Calculated properties

compound & system & method & min. Mo-Mo bond distance [Å] & upper end of the Mo–Mo bond-length range [Å] & r(Mo_surf–O_ads) [Å] & r(Mo_surf–C_ads) [Å] \\
\hline
bare Mo(110) & surface Mo atom (bonded to 10 Mo, and to O and C of the adsorbate; level with the adsorbate-free surface's top heavy atom; one of 2 alike) beside intact adsorbed Co(CO)3(NO), coverage 0.89 per nm² & r2SCAN+rVV10 & 2.65 & 3.19 & 2.18 & 2.25 \\